Simulation summary

## YPd2Si (Pnma, No. 62), r2SCAN-relaxed structure, c < b < a
r2SCAN results
ballistic-limit conductance per cross-sectional area, current crossing the (001) plane: 0.186 ×10¹⁵ S/m²
ballistic-limit conductance per cross-sectional area, current crossing the (100) plane: 0.247 ×10¹⁵ S/m²
ballistic-limit conductance per cross-sectional area, current crossing the (010) plane: 0.333 ×10¹⁵ S/m²
ballistic-limit conductance per cross-sectional area, current crossing the (110) plane: 0.284 ×10¹⁵ S/m²
ballistic-limit conductance per cross-sectional area, current crossing the (101) plane: 0.216 ×10¹⁵ S/m²
ballistic-limit conductance per cross-sectional area, current crossing the (011) plane: 0.249 ×10¹⁵ S/m²

## Mo3Re2C (P4132), r2SCAN structure
LAK results
ballistic-limit conductance per cross-sectional area, current crossing the (001) plane: 0.404 ×10¹⁵ S/m²
ballistic-limit conductance per cross-sectional area, current crossing the (110) plane: 0.379 ×10¹⁵ S/m²
ballistic-limit conductance per cross-sectional area, current crossing the (111) plane: 0.381 ×10¹⁵ S/m²

## LaNi (Cmcm, No. 63), DFT-r2SCAN optimised structure, a_0 < c_0 < b_0
r2SCAN results
ballistic-limit conductance per cross-sectional area, current crossing the (111) plane: 0.709 ×10¹⁵ S/m²

## Zr3Ga5 (Cmcm, No. 63), r2SCAN-optimized geometry with lattice parameters b < a < c
HSE06 results
ballistic-limit conductance per cross-sectional area, current crossing the (111) plane: 0.316 ×10¹⁵ S/m²